DFT results

Compound	System	Functional	Remark	Stable charge with the Fermi level at the VBM of amorphous In3GaZn2O8 [e]	Stable charge with the Fermi level at the CBM of amorphous In3GaZn2O8 [e]
near-interfacial O_i defect in an a-Al2O3/a-In3GaZn2O8 stack	a-In3GaZn2O8, 7.3 Å from interface 2, neighbours 1 In + 1 O + 1 Zn at q = +2, 2 In + 2 Zn at q = -2	HSE06	one site in one model; shallow levels aren't counted	2	-2